- gaseous c-C5F8⁺, doublet, cation of: octafluorocyclopentene: ωB97X-D3(BJ) lowest Hirshfeld spin population among the carbon atoms 0.01, maximum Hirshfeld spin population on a single C atom 0.32